Compound  System  Method  Remark  Length of the C–H bond [Å]  Length of the shortest carbon–carbon bond [Å]  max. C-C bond distance [Å]  Height h above the top non-H atom of the adsorbate-free slab [Å]
amorphous SiO2 with 4.1 OH per nm²  C atom (in a molecule with no bond to the surface; bonded to 2 H and 2 C; one of 2 alike) of intact adsorbed trimethyl(pyrrolidino)silane, coverage 0.69 per nm²  r2SCAN+rVV10  one small patch, and a learned potential made the glass; the surface is metastable, as it has a lower form; at best metastable, as a reacted form is lower  1.09  1.53  1.54  -0.7